Computed values

[hybrid DFT (HSE06)] Mg₂CdZnS₄ (I-42m, No. 121), temperature: 300: HSE06 κph(300 K) along the crystallographic c axis from the Peierls–Boltzmann equation = 8.62 W m⁻¹ K⁻¹